Task: estimate the HSE06 + one-dimensional multiphonon theory result for a Ru interstitial defect in baddeleyite-type hafnium oxide (total spin moment of 1 μB in the +3 charge state and 2 μB in the +2 charge state) (remark: a lower electronic state was found; the spin is unsure; the host also self-traps holes; the repulsion is overstated; depends on where the coupling is taken; such values missed their lab check badly, and real capture can be far faster).
Answer: direct multiphonon capture cross-section at 300 K (hole capture at charge +2) 9.8e-21 cm², direct multiphonon capture cross-section at 150 K (hole capture at charge +2) 2.2e-22 cm², direct multiphonon capture cross-section at 450 K (hole capture at charge +2) 6.4e-20 cm², direct multiphonon capture coefficient at 300 K (hole capture at charge +2) 6.5e-14 cm³/s and activation energy of the capture cross-section near 300 K (hole capture at charge +2) 0.13 eV

Task: estimate the DD-r²SCAN + one-dimensional multiphonon theory with HSE06 coupling result for a S-on-Si substitution in 4H-silicon carbide (P63mc) (quasi-cubic (k) Si site, total magnetic moment 0 μB for q = 0 and 1 μB for q = -1, metastable configuration for q = 0) (remark: from an extrapolated curve; such values missed their lab check badly, and real capture can be far faster).
Answer: direct multiphonon capture cross-section at 300 K (electron capture at charge 0) 2.2e-14 cm²